DFT results

CaSmCuO3Cl [P4/nmm] was studied in r²SCAN, where its ΔE to next VB (same spin) equals 0.00 eV.